Crystal	Space group	Theory	Result
Ac3AlS6	Cmc2_1	r2SCAN meta-GGA	hydrostatic charge constant (d_h) 2.6 pC/N; lowest eigenvalue of the piezoelectric strain tensor d_3jk (field along polar axis 3) 0.1 pC/N; highest piezoelectric charge constant in shear 3.7 pC/N; largest squared coupling factor of the thickness-shear mode 0.3 %
KCd6As4	R-3m	r2SCAN meta-GGA	total magnetic moment per atom 0.0 μB per atom